DFT results

MACE-MPA-0 (machine-learned potential) gives a neutral Mn vacancy in Hf3MnN [Cmcm] (30-atom cell, from the pure elements) a formation energy of 1.10 eV. HSE predicts that Sr2Ga3 [Cmcm] has a computed band gap of 0.00 eV. PET-MAD-S 1.6+D3(BJ) (machine-learned potential) gives ordered Ag2Cu2TiSe0.5S3.5 [Cm] (middle pair) an interaction energy of the pair (negative for attraction) of -0.015 eV. r²SCAN gives ordered Ba0.5Sr0.25Ca0.25Se0.75S0.25 [P1] a volume of 31.6 Å³ per atom. PET-OMAD-S (machine-learned potential) gives a neutral Y-on-Al antisite (YAl) in YSc2AlC [P4/mmm] (30-atom cell, from the pure elements) a formation energy of 2.62 eV. HSE gives a neutral Ir vacancy in IrBiO4 [P-1] (36-atom cell, from the pure elements) (remark: doubtful: it includes the strain energy of another functional's geometry) a formation energy of 6.32 eV. r²SCAN predicts that a neutral Ti-on-Co antisite (TiCo) (site 1 of 3) in Ti2WCo9 [R3m] (36-atom cell) has a mean outward shift of the defect site's first shell of neighbours of 0.058 Å and a largest shift of a host atom of 0.168 Å. MACE-MPA-0 (machine-learned potential) gives Ni2In2Bi [P3m1] (remark: without LO-TO splitting) a highest zone-center phonon frequency of 172 cm⁻¹. optB88-vdW predicts that a neutral Se-on-Pt antisite (SePt) (site 2 of 2) in TiPt3Se8 [P-3m1] (36-atom cell) has a density of states within about 0.4 eV of the Fermi level of 0.292 states/eV per atom. PET-OMat-S (machine-learned potential) gives a neutral Bi-site vacancy (VBi) in Mg2GaBiO6 [R3] (40-atom cell, from the pure elements) a formation energy of 8.67 eV. optPBE-vdW predicts that the (110) surface of Ta3Pt4 [I4/mmm] (9.5 Å film) has a work function of 4.94 eV. evGW@r2SCAN gives a P-on-O substitution (PO) (site 1 of 3) in brownmillerite-type Sr2In2O5 (1 in 20) (remark: doubtful) a computed widest gap near the Fermi level of 1.455 eV. r²SCAN predicts that the neutral F interstitial (F_i) in LaIrSbO6 [P312] (27-atom cell) has a density of states within about 0.4 eV of the Fermi level of 0.277 states/eV per atom, a spin polarisation near the Fermi level of -67.03 %, a net spin moment of the cell of 4 μB and a largest spin moment on one atom of 0.687 μB. optB88-vdW gives a neutral O-site vacancy (VO) (site 10 of 10) in NbSeO5 [P1] (28-atom cell, from the pure elements) (remark: doubtful: it includes the strain energy of another functional's geometry) a formation energy of 0.35 eV. r²SCAN predicts that SnGe5Si2 [I-4] has a lattice constant a of 5.722 Å and a lattice constant c of 11.41 Å. mBEEF gives a neutral S-site vacancy (VS) (site 1 of 2) in Cd6S4SeTe [R3] (24-atom cell, from the pure elements) (remark: doubtful: it includes the strain energy of another functional's geometry) a formation energy of 2.69 eV. HSE predicts that a neutral Hf vacancy (site 3 of 3) in Hf5Ti2C7 [P-1] (42-atom cell) has a density of states within about 0.4 eV of the Fermi level of 0.201 states/eV per atom. HSE gives WMoCrC3 (11-20) [P3m1] (4.3 Å film) a density of states within about 0.2 eV of the Fermi level of 0.378 states/eV per atom. LDA (VWN) predicts that a Zn-on-In substitution (ZnIn) in Sc2InAlC [P4/mmm] (25% Zn) has a density of states within about 0.4 eV of the Fermi level of 0.371 states/eV per atom. HSEsol gives HgPb2Br4 (110) [C2/m] (8.4 Å film) a computed smallest direct gap of 3.220 eV. HISS predicts that Ca2Pt2In (010) [C2/c] (11.3 Å film) (remark: doubtful: it includes the strain energy of another functional's geometry) has a surface energy of 0.96 J/m². r2SCAN+D3(BJ)-ATM gives FrLiZnPo2 (100) [I-4m2] (9.1 Å film) an ionization potential of 4.33 eV. r²SCAN predicts that Sc3Te4 (001) [C2/m] (18.8 Å film) has a work function of 4.61 eV. DD-RSH-CAM gives a neutral Zr-site vacancy (VZr) in BaZrWN4 [P2_1/m] (28-atom cell) a computed widest gap near the Fermi level of 1.812 eV, a computed gap between filled and empty levels of 1.812 eV, a net spin moment of the cell of 0.000 μB and a largest spin moment on one atom of 0.680 μB.